At the DFT-HSE06 level, Ti2InAl (P4/mmm) shows a calculated band gap of 0.00 eV. At the WC level, PbHfSe3 (Amm2) (remark: doubtful: the gap is so narrow that the bands may be crossed or inverted) shows a calculated band gap of 0.03 eV. According to DFT-PBEsol, Mn3Ge (Pm-3m) (spins parallel) has a calculated band gap of 0.00 eV. Experimentally, Mn3Ge (phase not stated) has a band gap of 0 eV (a metal, no gap). According to DFT-PBEsol, ordered K2PtTe1.5Se0.5 (Cm) ((100) in-plane biaxial strain of -0.8%) has a calculated band gap of 0.74 eV. According to DFT (LDA), Sc5In4Ge (P4/mmm) ((110) in-plane biaxial strain of +3%) has a calculated band gap of 0.00 eV. At the PBEsol+D3 level, matlockite-type BaFCl (P4/nmm) shows a calculated band gap of 5.65 eV. According to DFT-HSE06, Ba2MnP2O8 (C2/m) ((001) in-plane biaxial strain of -0.8%) has a calculated band gap of 3.50 eV. According to DFT-HSE06, Nb2O5 (C2/m) (+4.5% shear strain between [001] and [010]) has a calculated band gap of 4.12 eV. When Nb2O5 (phase not stated) is measured, the band gap is 3.4 eV (n-type). According to PBEsol+DMFT, MnP-type vanadium(II) sulfide (uniaxially strained by +1.6% along [100]) has a calculated band gap of 0.00 eV. At the PBE0 level, ordered Hg0.2Mg0.8Se0.4Te0.6 (R3m) shows a calculated band gap of 2.22 eV. According to DFT-HSE06, ordered Sn0.25Ge0.75Se0.75Te0.25 (Amm2) ((100) biaxial strain, ε∥ = +2%, ε⊥ = 0) has a calculated band gap of 0.54 eV. According to DFT (LDA), CaZnPH (P6_3mc) has a calculated band gap of 0.58 eV. At the DFT-r2SCAN level, CaPb2Ti3O9 (Cmmm) (at 4.5 GPa) shows a calculated band gap of 2.12 eV. According to DFT (LDA), NbIr (P4/mmm) (uniaxially strained by -1% along [001]) has a calculated band gap of 0.00 eV. As measured, unstrained NbIr (phase not stated) has a band gap of 0 eV (a metal, no gap). According to r²SCAN+rVV10, Pb3CdS4 (Amm2) has a calculated band gap of 0.88 eV. At the PBEsol+DMFT level, ordered TiCl1.5Br1.5 (Amm2) ((010) in-plane biaxial strain of +3%) shows a calculated band gap of 0.00 eV. According to vdW-DF-C09, Pt4HgCu5 (P4/mmm) has a calculated band gap of 0.00 eV. At the DFT-r2SCAN level, HgGa4As4Se (R3m) (uniaxially strained by +3.6% along [1-100]) shows a calculated band gap of 0.30 eV. According to HISS+SOC, PdNi2InSb (P3m1) ((0001) biaxial strain, ε∥ = +3%, ε⊥ = 0) has a calculated band gap of 0.00 eV. According to DD-RSH-CAM, Rb3KCu2Sb2 (Pm) has a calculated band gap of 1.98 eV. At the DFT-HSE06 level, Pt4CoAl5 (P4/mmm) (+4.5% [001]/[100] shear strain) shows a calculated band gap of 0.00 eV. At the r²SCAN+D3(BJ) level, ramsdellite TiO2 (Pnma) (-2.4% uniaxial strain along [001]) shows a calculated band gap of 2.92 eV. As measured, unstrained TiO2 (anatase, I41/amd) has a band gap of 3.23 eV. At the evGW@r²SCAN level, rhombohedral cadmium metastannate (uniaxially strained by +1.2% along [1-100]) shows a calculated band gap of 2.98 eV. When unstrained CdSnO3 (ilmenite, R-3) is measured, the band gap is 3.07 eV. According to DFT-HSE06, CaZnSiGeN4 (I-4) ((001) in-plane biaxial strain of +2%) has a calculated band gap of 3.48 eV.